When CsLaRu4As4 (P4/mmm) is calculated with r²SCAN, the volume is 22.0 Å³ per atom.
In the lab, PbTe (Fm-3m) shows a band gap of 0.31 eV (rock salt, 300 K). When altaite (PbTe) is calculated with HSE06, the theoretical band gap is 1.20 eV.
When Tl3BaCdTa3O14 (R-3m) is calculated with GGA-PBEsol, the formation energy is -2.04 eV per atom.
When cubic Bi13O20 (P23) is calculated with HSE06, the theoretical least direct gap is 1.81 eV, the theoretical band gap with spin-orbit coupling is 1.78 eV, the density is 9.10 g/cm³ and the energy above competing phases is 33 meV/atom.
We ran TDDFT on the F centre (PBE0, in an embedded cluster) on tetragonal MgCs2Br4 (I4/mmm) and found that its mean energy of the F centre's absorption band by TDDFT is 2.37 eV, its photon energy of the lowest part of the F centre's band by TDDFT is 1.96 eV and its splitting of the F centre's band by TDDFT is 0.62 eV.
When Zr3Ag2Zn2 (I4/mmm) is calculated with r²SCAN (remark: the magnetic order is undecided), the magnetic moment is 0.05 μB per atom.
When hexagonal Ta4GeC3 (P6_3/mmc) is calculated with r²SCAN, the energy above competing phases is 28 meV/atom and the states at Fermi level is 0.41 per eV per atom.
We ran r2SCAN+rVV10 on GdAgMg8Hg22Te32 (P-42m) (remark: the magnetic order is undecided) and found that its largest atomic moment is 7.06 μB, its magnetisation is 0.04 T and its lead of parallel spins over the best other order is 0.0 meV per magnetic atom.
When monoclinic HgAg2SiS4 (Pc) is calculated with r²SCAN, the shear modulus is 16 GPa and the Young's modulus is 43 GPa.
We ran r²SCAN on the (20-1) facet of monoclinic Sc15GdBa16O40 (Pm) and found that its surface energy is 0.83 J/m².
We ran r2SCAN+rVV10 on the (210) facet of orthorhombic ordered In0.25Al0.75Sb (Pmn2_1) and found that its surface energy is 0.62 J/m².
We ran r²SCAN on monoclinic ordered V2W0.5Mo1.5O11 (Cc) and found that its density is 4.35 g/cm³.